Simulation summary

Compound, Space group, System, Theory, Result
monoclinic RbTaO3, -, -, HSE06, "computed smallest direct band-gap energy E_g,dir 5.27 eV"
Mg2TiS4, Cmm2, -, HSE06, "computed smallest direct band-gap energy E_g,dir 1.85 eV; mass density 2.76 g cm⁻³"
SrGa2SbH2, Cm, -, r2SCAN, E_form -0.44 eV per atom
ZnBe4S5, I-4, "temperature: 900, bands: hse06, carriers: holes, doping: 19", strained cells' stresses (r2SCAN), input longitudinal modulus for the AMSET calculation 174 GPa
CuTaBr3Cl3, R3, -, HSE06, "computed smallest direct band-gap energy E_g,dir 2.13 eV"
Rb2Ge2Si2O7, P-3m1, -, HSE06, "computed smallest direct band-gap energy E_g,dir 4.86 eV"
Sr2Mg2Rh, P2_1/m, -, r2SCAN, average 700–1350 nm optical absorption per particle volume for a small spherical nanoparticle in water 7.8 μm² per μm³; average 400–700 nm optical absorption per particle volume for a small spherical nanoparticle in water 36.7 μm² per μm³
MgTi2NH, P3m1, -, r2SCAN, net spin moment 0.00 Bohr magnetons per atom
NaCuZrSe3, Pnma, -, r2SCAN, E_form -1.25 eV per atom
BaSrGeO4, Pnma, -, r2SCAN, average electron effective mass 0.42 mₑ
CsLi2Sb, Fm-3m, -, "HSE06, of the electrons alone, at long wavelengths", birefringence Δn 0.000; index of refraction (n) 2.870
NaGe, Cmcm, -, r2SCAN, minimum plasma energy ħω_p over all directions 3.19 eV; free-carrier plasma frequency along the direction where it is highest 5.10 eV; rms group velocity of electrons at the Fermi energy 7.45 10⁵ m/s; product of bulk resistivity and electron mean free path 24.3 10⁻¹⁶ Ω m²; resistivity times electron mean free path along the axis where the product is smallest 14.9 10⁻¹⁶ Ω m²; ρλ figure of merit along the least favorable axis 38.6 10⁻¹⁶ Ω m²